Calculated properties

alpha-alumina, O_i–O_i pair, charge +1, spin 1/2, about C1 symmetry, nucleus: Al with 6 O at 1.77 to 2.16 Å, 2.85 Å from the atom with the most spin | HSE (remark: the isotropic part lacks core polarization) | principal ²⁷Al hyperfine value (smallest in size) -3.81 MHz | principal ²⁷Al hyperfine value (middle in size) -6.44 MHz | principal ²⁷Al hyperfine value (largest in size) -6.93 MHz